Simulation summary

## ScBi2FeO6 [#146]
SevenNet-l3i5 (machine-learned potential) results
volume: 13.4 Å³ per atom